First-principles data

ordered ScAgAl0.75Ga0.25 in Imm2 | MACE-MPA-0 (machine-learned potential) (remark: doubtful: the cell and its end members may not have kept one structure) | alloy formation enthalpy from the P-6m2 parent compounds ScAgGa and ScAgAl -0.384 meV atom⁻¹